Calculated properties

| crystal | case | functional | remark | atoms-in-molecules (AIM) charge on Ir in the ground state [e] | Bader atomic charge q(Ir) in the core-hole final state, hole charge counted [e] |
|---|---|---|---|---|---|
| clean (111) surface of iridium | surface Ir atom (bonded to 9 Ir, and to Cl and W of the adsorbate; 0.1 Å above the adsorbate-free surface's top heavy atom) beside reacted WOCl4 (split into Cl3OW (on Ir) and Cl (on Ir)), adsorbate coverage of 0.98 per nm² | r2SCAN on r2SCAN+rVV10 geometries | other products may be lower | 0.02 | -0.13 |